Calculated properties

| Compound | Space group | expt. | Method | Result |
|---|---|---|---|---|
| MnCl2·2H2O | C2/m | Curie-Weiss temperature = -7.5 K (monoclinic) | r²SCAN+U+rVV10 | Curie–Weiss temperature -14 K |
| tantalum nickel arsenide (Ta5Ni4As4) | I4/m | - | DFT-r2SCAN | volume-normalised absorption cross-section of a small spherical particle in water over 400–700 nm 12 μm²/μm³; volume-normalised absorption cross-section of a small spherical particle in water over 700–1350 nm 4.4 μm²/μm³ |